First-principles data

compound  symmetry  system  theory  remark  result
Nb1 Si2  P6_222, no. 180  (0001) facet, crystal structure C40, slab thickness 19.7 Å, surface cell 1×1 (relaxed), layer spacing at the cut 2.19 Å, Nb+Si termination on each side, Nb site 2.25 Å below the top atom  DFT-r2SCAN  r2SCAN probably overstates the clean faces' magnetism  outward displacement from the ideal bulk position -0.03 angstrom; in-plane displacement from the bulk position 0.00 angstrom; Bader charge 0.88 e; d_min(Nb-Si) 2.592 angstrom
a bilayer of ZrSSe (S-Zr-Se from the bottom) on ZrSe2 in AbC BcA stacking  -  sites lettered from the bottom, anions in capitals, strained to a common lattice  DFT (LDA)  not checked against measurements; rough, as the gap is nearly or fully closed  energy of the valence band top measured from the vacuum level above -5.732 eV; vacuum-aligned CBM (top-side vacuum reference) -5.694 eV
rutile TiO2  P42/mnm  Al on Ti's site next to a vacancy of O, charge +1, atom: Ti with 5 O at 1.77 to 1.97 Å, 2.2 Å from the defect  DFT-r2SCAN  -  ground-state q_Bader(Ti) 2.27 e; Δq_Bader(Ti) relative to the pristine bulk -0.07 e
rutile cell of 16 TiO2 formula units with substitution of 1 Y for Ti and 1 Cl for O  -  stress-free monoclinic cell (Cm), most stable ordering examined, axes of the rutile prototype with a ≤ b, constant-strain values for one domain at 0 K  DFT (LDA)  the same calculation in r2SCAN+rVV10 missed its lab check; the rutile cell can't hold a distortion that may lower it; a very soft mode makes the permittivity uncertain along one axis; the cell is polar, so this may be a frozen ferroelectric's response; its symmetry isn't settled; undoped rutile TiO2 comes out much too soft  lower bound on the mean static permittivity 120; lower bound on the static permittivity along a 120; lower bound on the static permittivity along b 120; static permittivity ε_c 135
Ti3SiC2  P63/mmc  Rh migration by the vacancy mechanism, on Si's site, paired with a vacancy of Si  optB86b-vdW on r²SCAN geometries  not checked against measurements  vacancy–solute binding energy, positive for attraction -0.01 eV
a-GaZnO (Ga:Zn = 5:1)  -  O atom (bonded to 3 Ga; 3.05 Å from the defect) at an O vacancy with one H 4.0 Å away (charge +1; as H on metal; the missing O was bonded to 3 Ga; the metals nearest to the vacant site are Ga at 1.7 Å, Ga at 2.1 Å, Ga at 2.4 Å, Ga at 3.0 Å and Ga at 3.4 Å)  LAK on r²SCAN geometries  such values missed their lab check; a learned potential made the glass; includes a lasting rearrangement of the glass  ¹⁷O quadrupole coupling constant (C_Q) 5.96 MHz
reaction MoH(Cp)* → Mo(Cp)* + H* on Mo/Si-terminated tetragonal MoSi2(110)  -  -  harmonic transition-state theory on rev-vdW-DF2  this method missed its lab check on barriers  log10 of the forward rate constant in s⁻¹ at 200 °C 5.9; log10 of the forward rate constant in s⁻¹ at 300 °C 7.5; log10 of the forward rate constant in s⁻¹ at 400 °C 8.6; 300 °C reverse rate constant per site at unit coverages, log10(k/s⁻¹) 13.1
monoclinic HfO2  P2_1/c, no. 14  F at the O position neighboring Mg at the Hf position, charge 0, spin 1/2, on the O site with 3 Hf at a mean 2.08 Å, about C1 symmetry, nucleus: O with 2 Hf at 2.00 to 2.01 Å and 1 Mg at 2.13 Å, 2.72 Å from the atom with the most spin  DFT-HSE06  this charge is never the stable one  N_p↑ − N_p↓ in the atom's PAW sphere 0.031 electrons
first transition state in the aqueous oxidation of the Si-Ge bond of Si(GeH3)2(OH)-GeH3 (a cluster model of SiGe) by H2O2 with NH3  -  3 further explicit waters, etchant at 1 mol/L, its parts already together, multistep oxidation; at this point: Si-O forms  ωB97M-V/SMD//B3LYP-D4  -  bond order (Wiberg) of the Si–Ge linkage to the departing fragment 0.93; IAO charge on the central Si atom 0.69 e; intrinsic atomic orbital (IAO) charge of the departing germanium 0.18 e; Si-O Wiberg bond order (forming bond) 0.15
SiO2(101) surface (α-cristobalite) bearing 4.9 OH/nm² as single silanols  -  reaction O-Fe(iPr-amd)* + NH3 → O-Fe(NH2)* + HiPr-amd (co-reactant's ligand exchange; following O-H* + Fe(iPr-amd)2 → O-Fe(iPr-amd)* + HiPr-amd; the grafted Fe is bonded to one O and one OH of the surface; iPr-amd = N,N'-diisopropylacetamidinato), 1.63 nm² surface cell  ωB97M-V//r²SCAN+rVV10  not checked against measurements  adsorption energy prior to reaction, negative for binding -0.93 eV; net reaction energy including product desorption, from separated reactants to separated products 1.19 eV; energy change from the separated reactants to the separated products, at the energetically preferred site found 0.86 eV; energy change from separated reactants to products still adsorbed on the surface -0.29 eV; energy cost of desorbing the gaseous product from the surface 1.48 eV
the reaction C2H5* → CH3CH* + H* on Al/Cu-terminated η2-CuAl(001) (axes b < c < a)  -  -  optB88-vdW//rev-vdW-DF2  not checked against measurements  ΔE_rxn (species adsorbed separately) 0.44 eV
a-GaZnO (Ga:Zn = 2:1)  -  Ga atom (bonded to 4 O; 2.85 Å from the defect) at interstitial H (charge -1; as a hydroxyl; nearest metals Ga at 2.4 Å, Ga at 2.4 Å, Ga at 2.6 Å, Ga at 2.9 Å and Ga at 3.0 Å)  DFT-r2SCAN  such values missed their lab check; a learned potential made the glass; metals trap two of the electrons; includes a lasting rearrangement of the glass  nuclear quadrupole coupling constant C_Q of ⁷¹Ga 18.1 MHz; η_Q 0.24
a-GaZnO (Ga:Zn = 1:1)  -  Ga atom (bonded to 4 O; 3.38 Å from the defect) at interstitial H (charge -1; as H on metal; nearest metals Ga at 1.6 Å, Zn at 2.1 Å, Ga at 2.9 Å, Zn at 3.0 Å and Zn at 3.3 Å)  DFT-r2SCAN  not checked against measurements; a learned potential made the glass; usually not the lowest form at this charge; without the cell's charged background, about 0.2 eV higher per unit of positive charge; with the core hole its sign may differ  Ga 1s BE shift (initial state only) vs. mean Ga BE of the defect-free film 0.03 eV; Ga 1s binding energy shift in the initial-state approximation, relative to the same atom without the defect -0.01 eV
Co1 Si2  -  loosely packed step along the [11-2] direction on the (111) facet, fluorite-type, no reconstruction, one-trilayer-high step from the (597) vicinal surface, 13.2 Å wide terraces with full Si-Co-Si termination, edge termination ranked third in stability by PBEsol at the midpoint of the chemical potential range, minimum coordination number 4 (on Co), Si-deficient by 1 atom per period with respect to the crystal and its terraces  LDA on rescaled PBEsol geometries  the same calculation in r2SCAN+rVV10 missed its lab check  step formation energy per period at chemical potentials midway between the elemental limits 2354 meV; E_step per unit length (μ midway between the pure-element limits) 363.6 meV/Å; E_step per period (Co-rich, μ_Co = μ of pure Co) 1892 meV; E_step per period (Si-rich, μ_Si = μ of pure Si) 2816 meV
pristine NiAl(110)  -  ordered monolayer of the thiol C11H24OS (R-SH → RS* + ½ H2, R = 11-hydroxyundecyl)  r²SCAN+rVV10 on rev-vdW-DF2 geometries  this kind of calculation missed its lab check  energetically most favourable coverage on a per-molecule basis, of 3.46 and 4.33 4.33 molecules/nm²
Mo1 P1  P-6m2, no. 187  Si diffusion by exchange with a vacancy, substituting for P, as a complex with a vacant P site  DFT-r2SCAN  this method missed its lab check  activation energy of diffusion at a fixed vacancy concentration 1.98 eV